Calculated properties

* the gas-phase abstraction Ru(cymene)(tmm) + OH → Ru(cyclo[C(CH(CH2)(CH3))CHCHC(CH3)CHCH])(tmm) + H2O, cymene: p-cymene, tmm: trimethylenemethane: r2SCAN-D4//ωB97X-D3(BJ) (remark: the same calculation in ωB97M-V missed its lab check on transition metals' reaction enthalpies) reaction enthalpy at 298 K -76.2 kJ/mol
* gas-phase reaction SnH3(NEt2) → SnH2 + HNEt2: ωB97M(2)//PBE0-D3(BJ) (remark: not checked against measurements) reaction enthalpy at 298 K 66.6 kJ/mol
* gas-phase reaction TiCp(OMe)3 → TiCpH(OMe)2 + HCHO: ωB97M-V//PBE0-D3(BJ) (remark: not checked against measurements) reaction enthalpy at 298 K 201.7 kJ/mol, Gibbs energy of reaction at 298 K and 1 bar 158 kJ/mol, Gibbs energy of reaction at 500 K and 1 bar 126 kJ/mol, Gibbs energy of reaction at 700 K and 1 bar 95 kJ/mol
* gas-phase abstraction pathway from GeCl4 + CH3 to GeCl3 + CH3Cl: PW6B95-D3(BJ)//ωB97X-D3(BJ) reaction enthalpy at 298 K 18.0 kJ/mol
* gas-phase reaction Al(CH3CH(CH3)O)(CH3)2 + Si(NH2)4 → Al(NHSi(NH2)3)(CH3)2 + CH3CH(CH3)OH, second reactant: a molecular model of an amino group; surface modeled: silicon nitride: r2SCAN-D4//ωB97X-D3(BJ) (remark: not checked against measurements; the new group bends back onto the metal, which a surface may not allow) reaction enthalpy at 298 K -12.5 kJ/mol
* gas-phase reaction Al(CH3)2Cp → AlCp + C2H6: ωB97M(2)//PBE0-D3(BJ) (remark: not checked against measurements) reaction enthalpy at 298 K 41.1 kJ/mol
* gas-phase reaction Y(iBu)3 → YH(iBu)2 + Me2C=CH2: PBE0-D3(BJ) (remark: not checked against measurements) reaction enthalpy at 298 K 106.1 kJ/mol, reaction entropy at 298 K and 1 bar 176 J/(mol K)
* gas-phase oxidative addition Rh(C2H4)Cp + SiH2Cl2 → Rh(SiH2Cl)(C2H4)CpCl: r2SCAN-D4//ωB97X-D3(BJ) (remark: the same calculation in ωB97M-V missed its lab check on transition metals' reaction enthalpies) reaction enthalpy at 298 K -139.4 kJ/mol
* gas-phase reaction MoCl4(NCMe)2 + H2 → MoHCl3(NCMe)2 + HCl, NCMe: acetonitrile: CCSD(T)//PBE0-D3(BJ) (remark: not checked against measurements) reaction enthalpy at 298 K 92.3 kJ/mol
* gas-phase ligand exchange Co(acac)2 + BH3 → CoH(acac) + BH2OC(CH3)(CHC(CH3)(O)), acac: acetylacetonate: PBE0-D3(BJ)//ωB97X-D3(BJ) (remark: not checked against measurements) reaction enthalpy at 298 K 5.8 kJ/mol
* gas-phase reaction P(NEt2)3 → PH(NEt2)2 + EtN=CHMe: r2SCAN-D4//PBE0-D3(BJ) (remark: not checked against measurements) reaction enthalpy at 298 K 86.5 kJ/mol
* gas-phase reaction BH2OC(CF3)(CHC(CF3)(O)) → BHOC(CF3)(CHC(CF3)(O)) + H: CCSD(T)//PBE0-D3(BJ) (remark: not checked against measurements) reaction enthalpy at 298 K 184.8 kJ/mol
* gas-phase reaction POF3 → PF2O + F: RPBE//PBE0-D3(BJ) (remark: not checked against measurements) reaction enthalpy at 298 K 536.3 kJ/mol
* gas-phase formation of SiHCl3 and AlHCl2 from SiH2Cl2 and AlCl3 via ligand exchange: CCSD(T)//ωB97X-D3(BJ) (remark: not checked against measurements) reaction enthalpy at 298 K 54.5 kJ/mol
* gas-phase reaction Al(C2H5)2F → Al(C2H5)(CH2)F + CH3: RPBE//PBE0-D3(BJ) (remark: not checked against measurements) reaction enthalpy at 298 K 311.4 kJ/mol
* gas-phase reaction ZnMe(NHtBu) → ZnMe(NH2) + Me2C=CH2: CCSD(T)//PBE0-D3(BJ) (remark: not checked against measurements) reaction enthalpy at 298 K 66.1 kJ/mol